Simulation summary

| Crystal | System | Theory | Remark | Difference of the Sb 3d binding energy from that of gaseous SbH3 (the solid's counted from the valence band maximum of Si, and the gas's from the vacuum level) [eV] |
|---|---|---|---|---|
| SiO2 on (110)-oriented Si | added Sb atom (bonded to 2 O at 1.94 to 1.95 Å and 1 Si at 2.62 Å; 1.7 Å into the amorphous SiO2 from the interface) at a Si dangling bond (backed by two O and one Si) with Sb in place of the Si (charge 0; 1.7 Å into the amorphous SiO2 from the interface) in a stack | HSE06 ΔSCF | atoms' shifts narrowly missed their lab check; one small model of the interface | -6.44 |